Computed values

Within rVV10, C₁₀H₁₂Br₂CuN₄O₂ (space group P1̄, #2) (at 4 gigapascals) is found to have a largest local magnetic moment (spin contribution) of 0.478 Bohr magnetons.
SrVAlS₄ (space group P4/nbm, #125) was studied in DFT (r2SCAN), where its largest local magnetic moment (spin contribution) equals 1.778 Bohr magnetons.
Gd3NbO7 (space group C2221) (at 15 GPa) was studied in hybrid DFT (HSE06), where its largest local magnetic moment (spin contribution) equals 6.836 Bohr magnetons.
Within OFR2, C₁₂H₁₁Cl₃CoN₆ (space group P1̄, #2) (at 0.5 gigapascals) is found to have a largest local magnetic moment (spin contribution) of 2.469 Bohr magnetons.
CoPSiO (space group Pmc2₁, #26) was studied in hybrid DFT (HSE06), where its largest local magnetic moment (spin contribution) equals 1.944 Bohr magnetons.
VW₃O₈ (space group Immm, #71) (-2.4% [001] uniaxial strain) was studied in hybrid DFT (HSE06), where its largest local magnetic moment (spin contribution) equals 1.836 Bohr magnetons.
Within DFT (PBEsol), sodium ferrate (Na₂FeO₄) (space group Cmcm, #63) is found to have a largest local magnetic moment (spin contribution) of 1.255 Bohr magnetons.
Within HSE12s, MgMoF₆ (space group P3̄1c, #163) (ε_biax = +1.6% in the (0001) plane, all other strains zero) is found to have a largest local magnetic moment (spin contribution) of 1.318 Bohr magnetons.
In experiments on unstrained Rb2FeF5 (Pnma), the ordered moment is 3.4 μB (for Fe, extrapolated to low temperature, non-collinear, neutron diffraction). Within LDA+U, Rb2FeF5 (space group P4/mmm) (+3% uniaxial strain along [001], other dimensions held) is found to have a largest local magnetic moment (spin contribution) of 4.292 Bohr magnetons.
MnNiV2O7 (space group C2) (-4.5% uniaxial strain along [001]) was studied in r2SCAN+rVV10 (remark: not the ground state), where its largest local magnetic moment (spin contribution) equals 4.190 Bohr magnetons.
FeRhF₅ (space group C2/c, #15) was studied in DFT (r2SCAN), where its largest local magnetic moment (spin contribution) equals 3.770 Bohr magnetons.
Within MS0, Mg₂MnIBr₅ (space group Cm, #8) (ferromagnetic) is found to have a largest local magnetic moment (spin contribution) of 4.529 Bohr magnetons.
Within hybrid DFT (HSE06), MnCo₂InN (space group P4/mmm, #123) (+1.6% [001] uniaxial strain) is found to have a largest local magnetic moment (spin contribution) of 3.673 Bohr magnetons.
Ag2CuF4 (space group Cmce) (+1% biaxial strain in the (001) plane) was studied in PBEsol+SOC, where its largest local magnetic moment (spin contribution) equals 0.644 Bohr magnetons and its max. abs. orbital moment on a single atom equals 0.065 Bohr magnetons.
RbCuAlF₆ (space group P312, #149) was studied in hybrid DFT (HSE06), where its largest local magnetic moment (spin contribution) equals 0.784 Bohr magnetons.
Within TM, CrRh2Se4 (space group C2/m) (spins parallel) is found to have a largest local magnetic moment (spin contribution) of 2.861 Bohr magnetons.